hybrid DFT (HSE06) predicts that the Y$_{Si}$ defect in amorphous Si$_{2}$N$_{2}$O (remark: this method missed its lab check in oxides; a learned potential made the glass) has a site-to-site standard deviation of the vertical transition level (0 → -1) relative to the valence band maximum of 0.38 eV.